Relaxed structures from a DFT study of the aqueous cleavage of the Si-O bond of Si(CF3)(OH)2-OSiH3 (a cluster model of a low-k film or a silane's monolayer) by HF with H3O⁺; 3 further explicit waters, its parts already together

They can include metastable forms and fragments. Learned potentials proposed many of the starting structures.

The reactants' complex (1 C, 4 F, 15 H, 7 O and 2 Si atoms, charge +1, singlet), relaxed in B3LYP-D4 in a continuum of water:
29
pbc="F F F"
O -0.498 -0.609 0.584
Si -1.193 0.812 0.184
O -1.133 1.833 1.43
C -0.155 1.543 -1.272
F -0.618 2.744 -1.706
F -0.136 0.728 -2.362
F 1.146 1.74 -0.924
O -2.691 0.681 -0.366
Si -4.016 -0.111 -0.964
F 3.465 -0.875 0.419
O 1.228 1.912 2.825
O 2.509 -1.419 -1.671
O 1.624 -0.556 2.115
O 0.032 -2.436 -1.243
H -0.367 -1.333 -0.099
H -0.306 1.925 1.966
H -5.196 0.305 -0.175
H -4.185 0.268 -2.385
H -3.802 -1.572 -0.844
H 2.401 -0.62 -2.214
H 1.861 2.57 2.49
H 1.159 2.079 3.78
H 2.403 -0.658 1.471
H 3.018 -1.114 -0.547
H 1.597 -1.798 -1.551
H 1.595 0.404 2.448
H 0.785 -0.664 1.558
H -0.557 -2.424 -2.016
H 0.031 -3.356 -0.931

The products' complex (1 C, 4 F, 15 H, 7 O and 2 Si atoms, charge +1, singlet), relaxed in B3LYP-D4 in a continuum of water:
29
pbc="F F F"
O -1.161 0.96 -0.373
Si -2.177 -0.267 -0.131
O -2.428 -0.743 1.376
C -1.505 -1.709 -1.216
F -2.331 -2.785 -1.223
F -1.324 -1.355 -2.515
F -0.303 -2.149 -0.764
O 1.136 0.91 -1.871
Si 1.216 0.697 -3.518
F -3.611 0.062 -0.762
O -0.389 -1.575 2.881
O 1.345 0.282 2.201
O -0.15 2.382 1.608
O 2.48 -0.411 0.074
H 0.257 0.937 -1.424
H -1.69 -1.058 1.968
H 2.423 1.419 -3.982
H 0.001 1.251 -4.161
H 1.348 -0.74 -3.858
H 2.061 0.074 -0.684
H 0.706 -0.45 2.475
H -0.565 -1.602 3.837
H -0.11 -2.476 2.642
H 0.8 1.106 2.015
H 1.825 -0.005 1.308
H 0.337 3.18 1.345
H -0.763 2.664 2.308
H -0.844 1.553 0.37
H 3.415 -0.153 0.072

An intermediate (1 C, 4 F, 15 H, 7 O and 2 Si atoms, charge +1, singlet), relaxed in B3LYP-D4 in a continuum of water:
29
pbc="F F F"
O -0.06 0.908 -1.293
Si -1.168 0.04 -0.351
O -0.569 -0.991 0.862
C -1.162 -1.513 -1.6
F 0.072 -2.086 -1.798
F -1.966 -2.545 -1.205
F -1.595 -1.19 -2.862
O -2.792 0.22 -0.595
Si -4.003 1.208 -0.064
F -1.137 1.344 0.787
O 2.208 1.5 -0.183
O 3.392 -0.877 -0.011
O 1.526 -2.385 0.945
O 1.173 2.107 2.049
H 0.123 0.593 -2.191
H -0.551 -0.595 1.749
H -3.722 2.622 -0.412
H -4.18 1.086 1.403
H -5.246 0.774 -0.745
H 2.286 -1.827 0.546
H 1.343 1.3 -0.684
H 2.7 0.627 -0.103
H 0.248 1.947 1.763
H 3.695 -1.165 -0.89
H 4.186 -0.882 0.551
H 0.637 -1.844 0.856
H 1.448 -3.209 0.431
H 1.219 3.049 2.281
H 1.893 1.783 0.766

An intermediate (1 C, 4 F, 15 H, 7 O and 2 Si atoms, charge +1, singlet), relaxed in B3LYP-D4 in a continuum of water:
29
pbc="F F F"
O 0.295 -2.142 -0.862
Si 0.995 -0.704 -1.313
O 1.823 0.255 -0.226
C 0.66 0.058 -3.083
F 1.717 0.818 -3.489
F -0.43 0.854 -3.217
F 0.517 -0.919 -4.023
O -0.555 0.086 -0.671
Si -2.125 -0.57 -0.657
F 2.385 -1.42 -1.935
O -0.718 1.982 2.661
O 1.05 0.104 2.28
O 0.143 -2.262 2.017
O -0.518 2.474 -0.033
H 0.755 -2.948 -1.148
H 2.79 0.201 -0.283
H -2.351 -1.274 -1.934
H -3.012 0.605 -0.526
H -2.281 -1.472 0.499
H -0.776 -2.382 2.307
H -0.495 1.13 -0.416
H -1.614 1.689 2.899
H -0.47 2.638 3.333
H 0.334 0.795 2.475
H 1.377 0.265 1.339
H 0.626 -0.843 2.258
H 0.12 -2.366 1.041
H -0.573 2.455 0.953
H 0.331 2.895 -0.246
